Calculated properties

FePt2Ga (P4/mmm); MS-PBEl (remark: doubtful: it includes the strain energy of another functional's geometry); formation enthalpy -0.50 eV/atom
monoclinic O7 Ti2 V2 (No. 12); MS0 (remark: doubtful: it includes the strain energy of another functional's geometry); formation enthalpy -2.97 eV/atom
orthorhombic Mo1 Ni3 (No. 47); RPA@r²SCAN; formation enthalpy 0.02 eV/atom
cubic Ca1 O12 Zn7 (No. 204); DFT (r2SCAN); formation enthalpy -1.13 eV/atom
tetragonal Cu1 Nb1 Ru1 (No. 107); SG4; formation enthalpy -0.07 eV/atom
SrYNaSe3 (Cmcm); DFT (r2SCAN); formation enthalpy -1.92 eV/atom
tetragonal Ag4 Ga3 Sr2 Zn1 (No. 115); PET-OMAD-S (machine-learned potential); formation enthalpy -0.30 eV/atom
rhombohedral Ba6 Mo1 O18 W3 (No. 146); MS0 (remark: doubtful: it includes the strain energy of another functional's geometry); formation enthalpy -2.78 eV/atom
trigonal Cd3 Pb3 S2 Se4 (No. 156); DFT (r2SCAN); formation enthalpy -0.59 eV/atom
trigonal Ga1 In3 N3 Sb1 (No. 156); hybrid DFT (HSE06) (remark: doubtful: it includes the strain energy of another functional's geometry); formation enthalpy 0.02 eV/atom
cubic Ba1 Fe4 In1 O7 (No. 216); DFT (PBEsol) (remark: not the ground state); formation enthalpy -1.46 eV/atom
tetragonal Ag1 Al2 As1 Se2 (No. 119); DFT (r2SCAN); formation enthalpy -0.68 eV/atom